Computed values

compound  symmetry  case  functional  remark  mean electron mass [electron masses]
CaZrO3  Cmcm  -  r2SCAN+D3(BJ)  -  0.80
V2MoWO10  P-4  -  BEEF-vdW  doubtful: the gap is so narrow that the bands may be inverted  1.23
Ca3Hf2TiIr3Ga3  Imm2  -  HSE  doubtful  0.91
Al2BPAs2  P3m1  -  r2SCAN-L  -  0.18
ZrSnS4  P21/m  -  rVV10  -  0.75
HfSeH2  R-3m  2D form, 2-layer slab  TASK  -  0.76
SnZnSSe  R3m  -  DFT-LDA  doubtful  0.14
Mg3SeS2  Pm  -  GGA-PBEsol  -  0.23
Sn2ZnO3  Pmmn  -  optB86b-vdW  -  0.41
Si2SSe3  C2/m  -  HSE06+D3  -  0.86
LuSbI6  C2  -  DFT-LDA  -  1.32
In2AlGa2P3S3  Pmm2  -  GGA-PBEsol  -  0.17
CaSiN2  I-42d  -  HSEsol  -  1.13
Sn2O3  R-3  -  r2SCAN+rVV10  -  0.94
Mg8TaNb3O18  P3  -  r²SCAN  -  1.72
CdPbHg2Zn2S6  P1  -  r²SCAN  -  0.47
Y2AlGaO6  P21/c  -  GGA-PBEsol  -  0.49
Bi3ScO6  R-3  -  r²SCAN  -  1.17
KLiRhF6  P312  -  r²SCAN  doubtful  7.08
K2MgGeS4  C2  -  r²SCAN  -  1.44
Ca2MoO5  C2  -  HSEsol  doubtful  6.99
Cs2InBr5  I4mm  -  GGA-PBEsol  -  0.45
Cs2AgCoI2Cl4  C2/m  -  GGA-PBEsol  -  1.62
Lu3ScC3  Cc  -  HSE  -  0.25
Mo4S6TeSe  P1  -  BEEF-vdW  -  0.69
InGa3V4O16  C2  -  SCAN+rVV10  -  1.70
Hf4Te3SeH4I4  R3m  -  SCAN+rVV10  -  0.54
GeI2  P63mc  -  r2SCAN+rVV10  -  0.30
Ca3MgTi4O12  Pm  -  r²SCAN  doubtful  0.97
SrZnO2  Pna21  -  r²SCAN  -  0.36
Fr2Te3  Cmc21  -  rMS-RPBEl  -  0.41
Ti3Pt2NiSi3  Imm2  -  BEEF-vdW  doubtful  1.57